DFT results

According to r2SCAN+rVV10//rev-vdW-DF2, the dissociation of adsorbed SiBr₂I to adsorbed SiBrI and Br on Sc/Si-terminated ScSi(010) (unit cell with c < a < b) (remark: the same calculation in rev-vdW-DF2 missed its lab check; further bonds break past the saddle) has an activation energy (Ea) relative to the adsorbed reactant state of 0.06 eV.

At the RPBE//rev-vdW-DF2 level, the reaction HCO* → CH* + O* on Si-terminated HfSi(210) (axes b < c < a) shows an activation energy (Ea) relative to the adsorbed reactant state of 0.83 eV.

According to rev-vdW-DF2, the reaction Si₃H₈* → SiH₃SiH₂SiH₂* + H* on Si-terminated Mo₃Si(110) precovered with 3.7 PF₃ per nm² (supercell area of 1.35 nm²) (remark: this method missed its lab check on clean surfaces' barriers; the layer rearranges into a higher form than its reference, and a lower one may exist) has an activation energy (Ea) relative to the adsorbed reactant state of 0.12 eV, a reverse activation energy relative to the separately adsorbed products of 0.37 eV, a transition-state energy relative to the gas-phase reactant of -1.29 eV and a transition-state energy relative to that on the clean surface, both referenced to the gas phase of 0.70 eV.

According to optB88-vdW//rev-vdW-DF2, the decomposition of adsorbed Ir(CH₂CHCH₂)₃ to adsorbed Ir(CH₂CHCH₂)₂ and CH₂CHCH₂ over the iridium (111) surface with 1.9 preadsorbed CH₂CHCH₂ per square nanometer (supercell area of 1.61 nm²) (remark: the same calculation in rev-vdW-DF2 missed its lab check on clean surfaces' barriers) has an activation energy (Ea) relative to the adsorbed reactant state of 0.56 eV.

According to rev-vdW-DF2, the surface reaction CH₃C(CH)CH₃_ads → CH₃C(C)CH₃_ads + H_ads on RuAl(110), Al/Ru termination (remark: this method missed its lab check) has an activation energy (Ea) relative to the adsorbed reactant state of 0.26 eV.

At the rev-vdW-DF2 level, the reaction Rh(hfac)(CO)2* → Rh(CO)2* + hfac* on Rh(111) precovered with 10.2 Si per nm² (1.57 nm² cell, hfac: hexafluoroacetylacetonate) (remark: this method missed its lab check on clean surfaces' barriers; the surface itself rearranges) shows an activation energy (Ea) relative to the adsorbed reactant state of 0.23 eV.

According to optB88-vdW//rev-vdW-DF2, acetylacetonate ligand loss from AlH₂(acac)* on Al-terminated Ni₂Al₃(10-11), leaving AlH₂* and acac* on the surface (acac: acetylacetonate) (remark: the same calculation in rev-vdW-DF2 missed its lab check; a bond is so stretched that an adsorbate may be little more than its pieces; the saddle has no imaginary mode on a rigid slab; the barrier may be far too high, as the path may not begin at the reactant's lowest pose) has an activation energy (Ea) relative to the adsorbed reactant state of 0.83 eV.

According to RPBE//rev-vdW-DF2, the dissociation of adsorbed H₂O into adsorbed OH and H on Cl-precovered Mo(110) (8.9 Cl atoms per nm²) (supercell area of 1.12 nm²) (remark: the barrier may be too high, as the path starts above the reactants' lowest state; the layer rearranges into a higher form than its reference, and a lower one may exist) has an activation energy (Ea) relative to the adsorbed reactant state of 1.65 eV and a transition-state energy relative to the gas-phase reactant of 1.73 eV.